Computed values

With PBE, we obtain for fluorite-type cobalt disilicide (Fm-3m) (applied [001]–[110] shear of +3%) a density of states within about 0.2 eV of the Fermi level of 0.356 states/eV per atom, a mean Fermi velocity of 7.200 10⁵ m/s, an energy relative to the unstrained cell of 3.434 meV/atom and a shear stress of 2.742 GPa.

With PBEsol, we obtain for murdochite-type Ni6MnO8 (Fm-3m) (remark: not the ground state) a net moment of 0.82 μB/atom.

Calculations on Nb4MoN5 (R-3m) with SevenNet-l3i5 (machine-learned potential) yield a volume of 10.9 Å³/atom.

Calculations on MgCoO2 (Pmn2_1) with PBE (remark: doubtful: the gap is so narrow that the bands may be inverted) yield a hole mass (harmonic mean over directions) of 2.936 m_e.

Calculations on W3MoSe8 (P-6m2) ([11-20] axis strained uniaxially by +1%) with rev-vdW-DF2 (remark: doubtful) yield a mean electron mass of 0.56 m_e.

With PBEsol, we obtain for Hf2ZrNbO8 (Pmm2) (-1% equibiaxial strain in (001)) a lattice constant a of 3.520 Å, a lattice constant b of 3.520 Å, a lattice constant c of 10.24 Å, a density of 8.754 g/cm³, a mean distance to the nearest neighbour of 2.047 Å and a shortest distance from O to its first shell of neighbours of 2.028 Å.

With MACE-MPA-0 (machine-learned potential), we obtain for Pd4Au3Ag (C2/m) (-1.5% equibiaxial strain in (100)) an energy relative to the unstrained cell of 3.800 meV/atom and a mean in-plane stress, positive in tension of -2.509 GPa.

Calculations on TaCl2I2 (Immm) with rev-vdW-DF2 yield a volume of 29.9 Å³/atom.